## α-cristobalite SiO2(101) at a hydroxyl coverage of 4.9 nm⁻² (one OH per silanol Si), reaction O-WF4(OH)* + H2O → O-WF3(OH)2* + HF (co-reactant's ligand exchange; following O-H* + WF6 → O-WF5* + HF and then O-WF5* + H2O → O-WF4(OH)* + HF; the grafted W is bonded to one O of the surface), 1.63 nm² cell
HSE06-D3(BJ)//r2SCAN+rVV10 results
theoretical electronic gap of the thin slab model with its surface states prior to the reaction step: 5.10 eV
vacuum-referenced highest occupied level of the unreacted slab: -9.54 eV
pre-reaction slab LUMO (vs. vacuum): -4.44 eV
theoretical thin-slab Eg including surface states after reaction and desorption of any gaseous byproduct: 5.09 eV
energy of the slab's highest occupied state with respect to vacuum after reaction and desorption of any gaseous byproduct: -9.41 eV
lowest unoccupied eigenvalue of the final-state slab (E_vac = 0, any gas-phase product removed): -4.33 eV